Simulation summary

[HSE06//r2SCAN+rVV10] α-quartz SiO2(0001) with 9.7 geminal silanols per nm², after replacing 6.3 OH per nm² by Cl, lateral cell area of 1.44 nm²: highest occupied state of the slab relative to the vacuum level = -8.91 eV, slab E_C relative to the vacuum level = -2.01 eV